Simulation summary

Pb2BiPO6 (P4/mmm, No. 123) by PBE => calculated band gap 0.00 eV
Ba3ZrSn2O9 (P-3m1, No. 164) by PW91 => calculated band gap 2.39 eV
Al2SbP (R3m) by PBEsol => calculated band gap 0.36 eV
Zr3MoSe4Te4 (P3m1, No. 156), with the lattice vectors of W3MoSe4Te4 by PBE => calculated band gap 0.00 eV